First-principles data

α-cristobalite SiO2(101) with 4.9 single silanols per nm², etch step (*O)3Si(CH3) + H2O(g) → (*O)3Si(OH) + CH4(g) (H2O replacing CH3), 1.63 nm² cell | HSE06-D3(BJ)//r2SCAN+rVV10 with a ωB97M-V cluster correction (remark: r2SCAN+rVV10 missed its lab check on barriers) | E_a (from the adsorbed state) 2.49 eV | ΔE‡ measured from the separated reactants 1.79 eV | backward activation energy E_a,b (adsorbed products as reference) 3.07 eV
clean silicon (001) surface with a 2×1 reconstruction, reaction AsH3(g) → AsH2* + H* (dissociative adsorption) at neighbouring atoms of two dimers in one row (bare Si and bare Si), 2.36 nm² cell | r2SCAN+rVV10 (remark: this method missed its lab check on barriers; a state with two lone dangling bonds may have a lower, spin-polarized form) | E_a from the adsorbed state 0.26 eV | apparent barrier referenced to separated reactants -0.75 eV | reverse activation energy 1.64 eV